tetragonal TiVW (100) (space group #129), 9.3 Å thin film by PET-OMAD-S (machine-learned potential) → γ$_{surf}$ 2.63 J m-2
La4Co2PdAuC2 (space group I4/mmm) by PET-OMat-S (machine-learned potential) → modulus of rigidity (Hill average) 33.21 GPa, Hill-averaged Young's modulus 88.85 GPa, frequency of the highest optical mode at Γ in the computed cell 754.9 cm⁻¹, polycrystalline Poisson's ratio ν (Hill average) 0.338, polycrystalline P-wave velocity 4.115 km s⁻¹, isotropic aggregate V$_{S}$ 2.037 km s⁻¹
tetragonal LaPdZnGe$_{2}$ (space group #119), neutral Zn-on-Pd antisite defect, calculated in a cell of 25 atoms by HSE06 (remark: doubtful: the average over energy may be far from the value at the Fermi level itself, and can even change the other way) → mean density of states in a window of roughly ±0.4 eV centred on E$_{F}$ 0.183 states/eV per atom
Ti3Ge (space group Cmcm) by PBEsol (remark: without LO-TO splitting) → top zone-centre optical mode 290 cm⁻¹
hexagonal SiO$_{2}$ (space group #182), Si-site Mg, 25% Mg-doped by HSE12s → theoretical largest eigenvalue gap in the neighborhood of the Fermi level 5.313 eV, theoretical E$_{LUMO}$ − E$_{HOMO}$ 0.000 eV, net spin magnetisation per cell 2 μB, max. atomic spin moment m$_{s}$ 0.533 μB [lab value: undoped SiO2 (quartz, P3121): band gap 9.3 eV (single crystal, 298 K, indirect)]
tetragonal IrIn$_{5}$ (space group #140), neutral In vacancy defect (9-fold site), Ir-rich case, periodic cell with 24 atoms by TM (remark: doubtful: it includes the strain energy of another functional's geometry) → ΔE$_{f}$ 0.67 eV
stannite Cu$_{2}$ZnSnSe$_{4}$, Sn-site Pd, 1/4 substitution by PBEsol → substitution energy E$_{sub}$ 1.22 eV
InSbSe$_{3}$, neutral Se vacancy defect (next to 1 In and 2 Sb) in a sheet, relative to the pure elements, supercell of 20 atoms by PBEsol (remark: doubtful) → ΔE$_{f}$ 1.51 eV
orthorhombic Ni$_{5}$GeAs$_{2}$ (001) (space group #71), 11.2 Å thin film by LDA (remark: doubtful: it includes the strain energy of another functional's geometry) → γ$_{surf}$ 1.47 J m-2
orthorhombic SrLa$_{7}$ (100) (space group #71), 9.2 Å thin film by r2SCAN+SOC (remark: doubtful: it includes the strain energy of another functional's geometry) → γ$_{surf}$ 0.75 J m-2
monoclinic ScAlN$_{2}$ (space group #6), neutral Al vacancy defect (site 3 of 4), calculated in a cell of 32 atoms by r2SCAN+rVV10 (remark: doubtful: the cell, or its vacuum, may be too small for this result) → net spin magnetisation per cell 1 μB, max. atomic spin moment m$_{s}$ 0.253 μB
orthorhombic Mg$_{2}$Cd$_{3}$SSe$_{4}$ (space group #44), neutral Se vacancy defect (next to 3 Cd and 1 Mg), calculated in a cell of 30 atoms by LC-ωPBE → theoretical largest eigenvalue gap in the neighborhood of the Fermi level 7.246 eV, theoretical E$_{LUMO}$ − E$_{HOMO}$ 7.246 eV